First-principles data

formula  space group  system  method  remark  bulk modulus K [GPa]
orthorhombic Bi3SSc4  Cmmm  -  PBEsol  -  71
Sr2RhAl  R3m  -  LDA  -  34
trigonal AgAuPd2Sn4  P-3m1  -  r2SCAN  -  94
Zr4Si2CN  P-3m1  -  r2SCAN  -  165
tetragonal As6GaSc5  P4/mmm  -  PET-OMAD-S (machine-learned potential)  -  84
trigonal Cl6CsGeSb  P312  cell parameters taken from CsGeSbBr6  PBEsol  doubtful: it relaxed to a cell whose proportions differ from the given one's by over 8%  7
hexagonal Mg3Si2Zn4  P-62m  -  r2SCAN  -  75
Hf2Ir5Mn  Amm2  -  PET-OMat-S (machine-learned potential)  -  222
tetragonal CaCo2Sn2  I4/mmm  -  PET-OMat-S (machine-learned potential)  -  73
tetragonal CdPd2Pt  P4/mmm  -  PET-OMat-S (machine-learned potential)  -  152
monoclinic CH4As2Te  P21/c  -  rVV10  -  8
tetragonal AgIn2PSe2  I-4m2  -  PET-OMat-S (machine-learned potential)  -  48